DFT results

1. Sr3Au4Ge4 (space group Immm): DFT (r2SCAN) 400–700 nm absorption cross section per volume of a sphere in water in the small-particle limit 27 μm²/μm³, 700–1350 nm absorption cross section per volume of a sphere in water in the small-particle limit 5.4 μm²/μm³